First-principles data

## brannerite-type MgV2O6 [C2/m], compare: structure
BEEF-vdW against the same structure relaxed again results
remark: relaxed again to a c axis 25% longer than its try's
ΔE(BEEF-vdW) vs. the trial's reported lower-lying structure: 15 meV/atom

## cubic platinum dibismuthide, compare: structure
BEEF-vdW against the same structure relaxed again results
ΔE(BEEF-vdW) vs. the trial's reported lower-lying structure: 7 meV/atom